Formula & Space group & Theory & Shear modulus [GPa] & Young's modulus [GPa] \\
\hline
In$_{2}$TeSe & R3m & r2SCAN+rVV10 & 14 & 35 \\